1. KCd4As3 (space group R-3m, rhombohedral): r2SCAN+rVV10 magnetic moment 0.00 μB/atom
2. Mn2Ni5Ge (space group Pbam): r²SCAN magnetic moment 1.28 μB/atom
3. As4O5Cl2 (space group P21/c, monoclinic): r2SCAN+rVV10 magnetic moment 0.00 μB/atom
4. Cu2CdSiSe3S (space group Pmn21, orthorhombic): HSE magnetic moment 0.00 μB/atom